Q: What does DFT-r2SCAN give for hexagonal intermetallic Sc2In (P63/mmc, no. 194)?
A: The V/N is 23.0 Å³ per atom.